Simulation summary

With PBEsol, we obtain for CoPd2Te2 [C2, No. 5] a magnetic moment of 0.00 μB/atom. With r2SCAN+rVV10, we obtain for Pd2Au2MoTe5 [P-3, No. 147] a magnetic moment of 0.00 μB/atom. Calculations on Mn6FeIr3Ga2 [I-4m2] with r2SCAN yield a magnetic moment of 0.23 μB/atom. Calculations on Ni2HfO4 [I41/amd, No. 141] with r2SCAN+U yield a magnetic moment of 0.57 μB/atom.